Calculated properties

near-interface Si vacancy, HfO₂/SiO₂ on (110) Si, 4-fold Si-coordinated site in Si, 2.8 Å away from interface 1, where the upper Si(110) face meets SiO₂
functional: DFT-HSE06
remark: one site in one model; shallow levels aren't counted
stable charge across the gap of Si: 0.00 e

CpIr(COD)/O₃/H₂ thermal ALD process for Ir on Ir(211), doses: 10 Pa for 2 s then 100 Pa for 10 s then 100 Pa for 10 s, with 5 s purges, cod: 1,5-cyclooctadiene
functional: a mean-field microkinetic model on optB88-vdW//rev-vdW-DF2 (worse than guessing on published processes)
remark: this model missed its lab check; every site acts as a step edge in the model; the precursor already loosens a ligand as it lands; the model has no sink for the precursor's carbon, so any that stays limits growth; etching; that may be false, as this functional puts deposition too far uphill; the outcome rests on a by-product's vapour pressure, which is very unsure; etching may be this functional's error
net Ir growth per cycle (400 °C): -0.53 atoms/nm²

Ti-doped 4H-SiC (P6₃mc, 3.0×10²¹ cm⁻³, 6.25% of C sites substituted), ordered array of neutral impurities on quasi-cubic (k) sites, 4 nearest-neighbor Si, pure host's r2SCAN lattice, local symmetry C_1h, spin-orbit coupling neglected
functional: TASK on r²SCAN geometries
remark: not checked against measurements; the structure may be peculiar to so small a cell
calculated mean energy of the lowest Ti d level in the gap (above the valence band edge): 0.920 eV
calculated bottom of the lowest Ti d level in the gap (above the valence band edge): 0.52 eV
calculated top of the lowest Ti d level in the gap (above the valence band edge): 1.23 eV
filling of the lowest Ti d level in the gap: 100 %
share on Ti of the lowest Ti d level in the gap: 37 %

reaction of F⁻ with SiF₂-NH in ring SiF₂NH(SiH₂NH) in water, cleaving the Si-N bond (cluster model of silicon nitride), 1 M etchant, 3 more waters treated explicitly, associative channel
functional: LC-ωPBE-D3(BJ)/SMD//B3LYP-D4
remark: this method missed its lab check
Gibbs energy of the reactant complex relative to the separated reactants (25 °C): 31.6 kJ/mol
Gibbs energy of the first transition state relative to the separated reactants (Si-F forms, 25 °C): 36.9 kJ/mol
Gibbs energy of the first intermediate relative to the separated reactants (adduct, 25 °C): -7.5 kJ/mol
Gibbs energy of the second transition state relative to the separated reactants (H transfer, 25 °C): 7.3 kJ/mol
Gibbs energy of the second intermediate relative to the separated reactants (adduct, 25 °C): 0.3 kJ/mol
Gibbs energy of the third intermediate relative to the separated reactants (adduct, 25 °C): -0.1 kJ/mol

TiO₂ (α-PbO₂ prototype, 16 f.u.) with 2 In-for-Ti and 1 W-for-Ti substitutions, relaxed to zero stress, lowest-energy configuration sampled
functional: DFT-PBEsol
remark: the same calculation in r2SCAN+rVV10 missed its lab check; the rutile cell can't hold a distortion that may lower it; these methods wrongly put other TiO2 phases below rutile; the α-PbO2-type cell's phonons weren't tested
energy relative to the rutile phase: -38.6 meV per formula unit

substrate-free HfO₂ film 6 cation layers thick, cut parallel to the (001) plane of the antipolar Pbca crystal, indexed on a 10.0 × 5.2 × 5.0 Å cell, bare, doped with 2 N for O and 1 O vacancy per 52 Å² cell, dopants in the outermost cation layer
functional: one-shot HSE06 on r²SCAN+rVV10 orbitals and geometries
remark: the same calculation in r2SCAN+rVV10 missed its lab check; includes a rearrangement of a face with the dopants in the middle
segregation energy from the film's middle (negative if favorable): -1.085 eV per N

reaction Ni(CH2CHCH2)(Cp)* → Ni(CH2CHCH)(Cp)* + H* on Ni/Si-terminated NiSi(111) precovered with 1.7 CH2CHCH2 per nm², in-plane cell area 1.16 nm²
functional: RPBE//rev-vdW-DF2
remark: the clean surface was searched harder than the layer; it binds differently on the clean surface
energy of the transition state less that on the clean surface, both relative to the gas: 0.07 eV

reaction Si2H6* → SiH3SiH2* + H* on Si-terminated PtSi(011) (axes b < a < c) precovered with 3.8 CH2CHCH2 per nm², in-plane cell area 1.58 nm²
functional: optB88-vdW//rev-vdW-DF2
remark: not checked against measurements
reaction energy (each species adsorbed separately): -0.79 eV